Calculated properties

We ran HSE06-D3//r²SCAN+rVV10 on TiCl₄ on OH/H-terminated GaAs(110), one OH per top Ga and one H per top As (coverage 0.74 per nm², reacted: split into TiOCl3 (with O from the surface, unbound) and Cl (on Ga), 1 Ti-Cl bond opened) (remark: not checked against measurements; the surface is metastable, as it has a lower form; other products may be lower) and found that its E_ads for reactive adsorption from the gas phase (negative if exothermic) is -2.05 eV.